- Al₄Cu₃Pt₂ in P2/m, No. 10, cobalt substitutional on copper (CoCu) (next to 5 Al, 2 Cu and 3 Pt), 1/12 substitution: MACE-MPA-0 (machine-learned potential) substitutional energy -0.2 eV
- CuKNaS₂ in Cmc2₁, No. 36: DFT (PBEsol) calculated band gap 0.0 eV
- In₂Sn₇ in P3̄1m, No. 162, (101̄0) facet, 19.7 Å thick film: DFT (PBEsol) average nearest-neighbor distance ⟨d_NN⟩ 3.164 Å, vertical distance between the film's topmost and bottommost nuclei 17.77 Å, min. internuclear distance 3.061 Å
- Hf₄Se₅Te₃ in Pm, No. 6, 2D form, 2 layers thick: r2SCAN+rVV10 electron affinity χ 5.0 eV
- B₂C₂Ca in I4/mcm, No. 140: DFT-LDA hole eff. mass (directional harmonic avg.) 0.484 m_e
- AuMgZn₂ in I4̄m2, No. 119: DFT (PBEsol) electronic density of states near the Fermi level (within about 0.2 eV) 0.245 states/eV per atom, mean Fermi velocity ⟨v_F⟩ 10.79 10⁵ m/s, Hill shear modulus 26.59 GPa, Hill-averaged Young's modulus 72.85 GPa, elastic constant C11 118.8 GPa, elastic constant C12 73.87 GPa
- B₂BaIrRh in I4̄m2, No. 119, neutral barium self-interstitial (Baᵢ), 25-atom simulation cell: DFT (PBEsol) electronic density of states near the Fermi level (within about 0.4 eV) 0.365 states/eV per atom
- AlCl₄Hg₂In in Cm, No. 8, thallium substitutional on indium (TlIn), 1/4 substitution: DSH+SOC calculated largest energy gap near the Fermi level 1.774 eV, calculated gap between the highest occupied and lowest unoccupied levels 1.774 eV
- Bi₂NaO₆Ta in R3, No. 146, neutral oxygen vacancy (VO) (2-fold site), 40 atoms per supercell, pure elements as reference: DFT-LDA (remark: doubtful: it includes the strain energy of another functional's geometry) formation energy 5.4 eV
- Mg4La2PtAg in Amm2: r2SCAN+D3(BJ) electronic density of states near the Fermi level (within about 0.2 eV) 0.505 states/eV per atom
- B20 NiSi in P213: BLYP electronic density of states near the Fermi level (within about 0.2 eV) 0.326 states/eV per atom
- KScSe2, (11-20) film, about 14 Å thick (on the ordered crystal's own axes): r2SCAN meta-GGA valence band maximum below the vacuum level 4.6 eV
- Pd₁₄TiZr in P4/mmm, No. 123, neutral titanium antisite on the palladium site (TiPd) (site 3 of 5), 32 atoms per supercell, pure elements as reference: HSE06 hybrid DFT (remark: doubtful: it includes the strain energy of another functional's geometry) formation energy -2.5 eV
- Ge₄NiPt₅ in Amm2, No. 38, (010) facet, 6.9 Å thick film: r2SCAN meta-GGA (remark: doubtful) electronic density of states near the Fermi level (within about 0.2 eV) 0.413 states/eV per atom
- Ag3Al5 in Cm: PET-OMat-S (machine-learned potential) lowest Γ-point phonon frequency excluding acoustic modes (imaginary reported as negative) 66.70 cm^-1
- Ti3Nb2Ru5 in P4/mmm, (101) surface, 6.0 Å film: HISS calculated band gap 0.0 eV
- Fe₃NbZn₃Zr₅ in Cmm2, No. 35: r2SCAN meta-GGA avg. distance from Zr to its 12 NNs 2.951 Å
- Ru8GeSi7 in P4/mmm, neutral Si vacancy (site 3 of 5), 32-atom cell, from the pure elements: r2SCAN meta-GGA formation energy 0.8 eV
- Al₂PZr₆ in P6̄2m, No. 189, (101̄0) facet, 19.5 Å thick film: HSE06 hybrid DFT vacuum work function 3.7 eV
- TiCl2 in R3m, sheet, 2 layers: r2SCAN+D3(BJ) cleaving energy 0.3 J/m^2
- Y4CoIrPd in P2/m: DFT (PBEsol) formation enthalpy -0.5 eV atom⁻¹
- Ge₄Ir₂Ni, slab model of the (001) surface, slab thickness of about 11 Å, indexed in the ordered cell, Ir atoms nearest the surface replaced with Co: HISS electronic density of states near the Fermi level (within about 0.2 eV) 0.359 states/eV per atom
- Hf₃S₂SeTe₃, neutral selenium antisite on the tellurium site (SeTe) in a sheet, 36 atoms per supercell, pure elements as reference: r2SCAN meta-GGA formation energy -0.9 eV
- orthorhombic CaZrO3 in Pnma, Si substituting for O (3-fold site), 1 in 24: HSE06 hybrid DFT (remark: doubtful: two programs disagree under PBEsol) maximum local spin moment 0.763 μB
- TiIr4Zn2Ga in P4/mmm, Hf substituting for Ti, 1 in 4: DFT (PBEsol) (remark: doubtful: two programs disagree under PBEsol) substitutional energy 0.0 eV
- AlNi₂Pt₃ in Cmmm, No. 65: DFT (PBEsol) magnetic moment per atom 0.2 Bohr magnetons per atom
- Ga₂SSe in P2/m, No. 10: r2SCAN+D3(BJ) conduction-band effective mass 0.23 m_e
- SrZn4Si3 in P4/mmm, Zr substituting for Sr, 1 in 4: DFT (PBEsol) electronic density of states near the Fermi level (within about 0.4 eV) 0.288 states/eV per atom
- Cl₃TlZn in Cc, No. 9, iodine substitutional on chlorine (ICl) (site 2 of 3), 1/18 substitution: HSE06 hybrid DFT unit cell dimension c 7.179 Å, mean separation between the doped site and its nearest neighbour (NN) 2.575 Å, relative change in volume per atom 3.231 %
- strontium tellurate in P2/c, No. 13, (010) facet, 6.0 Å thick film: PBEsol+D3 (remark: doubtful: it includes the strain energy of another functional's geometry) surface energy per unit area 0.7 J/m^2
- RhTi₂ in I4/mmm, No. 139: HISS electronic density of states near the Fermi level (within about 0.2 eV) 0.314 states/eV per atom, mean Fermi velocity ⟨v_F⟩ 5.410 10⁵ m/s
- YAuSi in Pnma, neutral Si-on-Au antisite, 24-atom cell: DFT (PBEsol) electronic density of states near the Fermi level (within about 0.4 eV) 0.436 states/eV per atom